Simulation summary

## CaNi5Si2 [Immm, No. 71]
DFT (r2SCAN) results
ε_2 at 0.5 eV excluding the intraband (Drude) term: 74
ε_2 at 0.75 eV excluding the intraband (Drude) term: 56
ε_2 at 1 eV excluding the intraband (Drude) term: 42
ε_2 at 1.25 eV excluding the intraband (Drude) term: 31
ε_2 at 1.5 eV excluding the intraband (Drude) term: 26
ε_2 at 2 eV excluding the intraband (Drude) term: 17

## Pd4GaAl3 [R-3m, No. 166]
DFT (r2SCAN) results
ε_2 at 3 eV excluding the intraband (Drude) term: 8.2
ε_2 at 5 eV excluding the intraband (Drude) term: 5.3

## La5InAl4 [P4/mmm, No. 123]
DFT (r2SCAN) results
ε_2 at 0.5 eV excluding the intraband (Drude) term: 13
ε_2 at 0.75 eV excluding the intraband (Drude) term: 28
ε_2 at 1 eV excluding the intraband (Drude) term: 44
ε_2 at 1.25 eV excluding the intraband (Drude) term: 52
ε_2 at 1.5 eV excluding the intraband (Drude) term: 43
ε_2 at 2 eV excluding the intraband (Drude) term: 20

## Y5BSe4 [I4/m, No. 87]
DFT (r2SCAN) results
ε_2 at 3 eV excluding the intraband (Drude) term: 5.1
ε_2 at 5 eV excluding the intraband (Drude) term: 7.2

## V4Mn5Fe [P4/mmm, No. 123]
DFT (r2SCAN) results
ε_2 at 0.5 eV excluding the intraband (Drude) term: 74
ε_2 at 0.75 eV excluding the intraband (Drude) term: 45
ε_2 at 1 eV excluding the intraband (Drude) term: 30
ε_2 at 1.25 eV excluding the intraband (Drude) term: 22
ε_2 at 1.5 eV excluding the intraband (Drude) term: 22
ε_2 at 2 eV excluding the intraband (Drude) term: 17

## Y2Cu6Ga [P-3m1, No. 164]
DFT (r2SCAN) results
ε_2 at 0.5 eV excluding the intraband (Drude) term: 89
ε_2 at 0.75 eV excluding the intraband (Drude) term: 66
ε_2 at 1 eV excluding the intraband (Drude) term: 46
ε_2 at 1.25 eV excluding the intraband (Drude) term: 42
ε_2 at 1.5 eV excluding the intraband (Drude) term: 30
ε_2 at 2 eV excluding the intraband (Drude) term: 13

## BaAlSn [Pnma]
DFT (r2SCAN) results
ε_2 at 3 eV excluding the intraband (Drude) term: 17
ε_2 at 5 eV excluding the intraband (Drude) term: 5.5

## La3Y2NbN6 [C2/m, No. 12]
DFT (r2SCAN) results
ε_2 at 3 eV excluding the intraband (Drude) term: 5.1
ε_2 at 5 eV excluding the intraband (Drude) term: 5.9

## Ca3LaS4 [Cmmm, No. 65]
DFT (r2SCAN) results
ε_2 at 0.5 eV excluding the intraband (Drude) term: 0.07
ε_2 at 0.75 eV excluding the intraband (Drude) term: 0.15
ε_2 at 1 eV excluding the intraband (Drude) term: 1.4
ε_2 at 1.25 eV excluding the intraband (Drude) term: 0.74
ε_2 at 1.5 eV excluding the intraband (Drude) term: 0.39
ε_2 at 2 eV excluding the intraband (Drude) term: 0.82

## Ca2CuAu [P2_1/m, No. 11]
DFT (r2SCAN) results
ε_2 at 0.5 eV excluding the intraband (Drude) term: 40
ε_2 at 0.75 eV excluding the intraband (Drude) term: 36
ε_2 at 1 eV excluding the intraband (Drude) term: 27
ε_2 at 1.25 eV excluding the intraband (Drude) term: 16
ε_2 at 1.5 eV excluding the intraband (Drude) term: 13
ε_2 at 2 eV excluding the intraband (Drude) term: 11

## SrMg6Ga2 [P4/mmm, No. 123]
DFT (r2SCAN) results
ε_2 at 3 eV excluding the intraband (Drude) term: 7.8
ε_2 at 5 eV excluding the intraband (Drude) term: 1.9

## Zn3Ga4Al2 [P3m1, No. 156]
DFT (r2SCAN) results
ε_2 at 0.5 eV excluding the intraband (Drude) term: 255
ε_2 at 0.75 eV excluding the intraband (Drude) term: 162
ε_2 at 1 eV excluding the intraband (Drude) term: 93
ε_2 at 1.25 eV excluding the intraband (Drude) term: 52
ε_2 at 1.5 eV excluding the intraband (Drude) term: 33
ε_2 at 2 eV excluding the intraband (Drude) term: 15

## La3Pt3Zn [Cmcm, No. 63]
DFT (r2SCAN) results
ε_2 at 3 eV excluding the intraband (Drude) term: 8.6
ε_2 at 5 eV excluding the intraband (Drude) term: 8.6

## Sc8Ag [I4/mmm, No. 139]
DFT (r2SCAN) results
ε_2 at 3 eV excluding the intraband (Drude) term: 8.3
ε_2 at 5 eV excluding the intraband (Drude) term: 4.0

## YbRu3B2 [P6/mmm]
DFT (r2SCAN) results
ε_2 at 0.5 eV excluding the intraband (Drude) term: 69
ε_2 at 0.75 eV excluding the intraband (Drude) term: 67
ε_2 at 1 eV excluding the intraband (Drude) term: 64
ε_2 at 1.25 eV excluding the intraband (Drude) term: 37
ε_2 at 1.5 eV excluding the intraband (Drude) term: 20
ε_2 at 2 eV excluding the intraband (Drude) term: 14

## Ba2Zn6Ga3 [P-62m, No. 189]
DFT (r2SCAN) results
ε_2 at 3 eV excluding the intraband (Drude) term: 17
ε_2 at 5 eV excluding the intraband (Drude) term: 4.7

## CaPdZn [Pnma, No. 62]
DFT (r2SCAN) results
ε_2 at 3 eV excluding the intraband (Drude) term: 6.7
ε_2 at 5 eV excluding the intraband (Drude) term: 3.3

## CsCu4S3 [P4/mmm, No. 123]
DFT (r2SCAN) results
ε_2 at 3 eV excluding the intraband (Drude) term: 1.7
ε_2 at 5 eV excluding the intraband (Drude) term: 6.7

## Mg7Zn5 [C2/m]
DFT (r2SCAN) results
ε_2 at 3 eV excluding the intraband (Drude) term: 5.9
ε_2 at 5 eV excluding the intraband (Drude) term: 1.1

## CaSc3Ag4 [P4/mmm, No. 123]
DFT (r2SCAN) results
ε_2 at 0.5 eV excluding the intraband (Drude) term: 60
ε_2 at 0.75 eV excluding the intraband (Drude) term: 18
ε_2 at 1 eV excluding the intraband (Drude) term: 10
ε_2 at 1.25 eV excluding the intraband (Drude) term: 6.2
ε_2 at 1.5 eV excluding the intraband (Drude) term: 6.4
ε_2 at 2 eV excluding the intraband (Drude) term: 8.0

## ReGe2 [C2/m]
DFT (r2SCAN) results
ε_2 at 3 eV excluding the intraband (Drude) term: 15
ε_2 at 5 eV excluding the intraband (Drude) term: 19

## iridium monoboride [Cmcm, No. 63]
DFT (r2SCAN) results
ε_2 at 3 eV excluding the intraband (Drude) term: 20
ε_2 at 5 eV excluding the intraband (Drude) term: 17

## Au2ZnSn [P2_1/m, No. 11]
DFT (r2SCAN) results
ε_2 at 3 eV excluding the intraband (Drude) term: 8.3
ε_2 at 5 eV excluding the intraband (Drude) term: 4.2

## TbIr4B4 [P4_2/n, No. 86]
DFT (r2SCAN) results
ε_2 at 0.5 eV excluding the intraband (Drude) term: 46
ε_2 at 0.75 eV excluding the intraband (Drude) term: 32
ε_2 at 1 eV excluding the intraband (Drude) term: 18
ε_2 at 1.25 eV excluding the intraband (Drude) term: 18
ε_2 at 1.5 eV excluding the intraband (Drude) term: 17
ε_2 at 2 eV excluding the intraband (Drude) term: 18

## V6PtGe [Pm-3, No. 200]
DFT (r2SCAN) results
ε_2 at 0.5 eV excluding the intraband (Drude) term: 91
ε_2 at 0.75 eV excluding the intraband (Drude) term: 47
ε_2 at 1 eV excluding the intraband (Drude) term: 52
ε_2 at 1.25 eV excluding the intraband (Drude) term: 58
ε_2 at 1.5 eV excluding the intraband (Drude) term: 50
ε_2 at 2 eV excluding the intraband (Drude) term: 36

## Ta6RhPt [Pm-3]
DFT (r2SCAN) results
ε_2 at 0.5 eV excluding the intraband (Drude) term: 93
ε_2 at 0.75 eV excluding the intraband (Drude) term: 66
ε_2 at 1 eV excluding the intraband (Drude) term: 48
ε_2 at 1.25 eV excluding the intraband (Drude) term: 43
ε_2 at 1.5 eV excluding the intraband (Drude) term: 42
ε_2 at 2 eV excluding the intraband (Drude) term: 37

## Ti2Fe2Ni2GaAl [P-4m2, No. 115]
DFT (r2SCAN) results
ε_2 at 3 eV excluding the intraband (Drude) term: 23
ε_2 at 5 eV excluding the intraband (Drude) term: 8.8

## YMg2Ir [Cmcm, No. 63]
DFT (r2SCAN) results
ε_2 at 0.5 eV excluding the intraband (Drude) term: 57
ε_2 at 0.75 eV excluding the intraband (Drude) term: 40
ε_2 at 1 eV excluding the intraband (Drude) term: 29
ε_2 at 1.25 eV excluding the intraband (Drude) term: 20
ε_2 at 1.5 eV excluding the intraband (Drude) term: 18
ε_2 at 2 eV excluding the intraband (Drude) term: 14

## Hf6Rh5Pd [Immm, No. 71]
DFT (r2SCAN) results
ε_2 at 3 eV excluding the intraband (Drude) term: 7.8
ε_2 at 5 eV excluding the intraband (Drude) term: 13

## NiZnGe [P4/nmm, No. 129]
DFT (r2SCAN) results
ε_2 at 3 eV excluding the intraband (Drude) term: 12
ε_2 at 5 eV excluding the intraband (Drude) term: 8.8

## SrPtP [P2_13, No. 198]
DFT (r2SCAN) results
ε_2 at 0.5 eV excluding the intraband (Drude) term: 36
ε_2 at 0.75 eV excluding the intraband (Drude) term: 41
ε_2 at 1 eV excluding the intraband (Drude) term: 28
ε_2 at 1.25 eV excluding the intraband (Drude) term: 13
ε_2 at 1.5 eV excluding the intraband (Drude) term: 10
ε_2 at 2 eV excluding the intraband (Drude) term: 9.1

## Ir4Zn [I4/m]
DFT (r2SCAN) results
ε_2 at 0.5 eV excluding the intraband (Drude) term: 83
ε_2 at 0.75 eV excluding the intraband (Drude) term: 90
ε_2 at 1 eV excluding the intraband (Drude) term: 73
ε_2 at 1.25 eV excluding the intraband (Drude) term: 68
ε_2 at 1.5 eV excluding the intraband (Drude) term: 69
ε_2 at 2 eV excluding the intraband (Drude) term: 51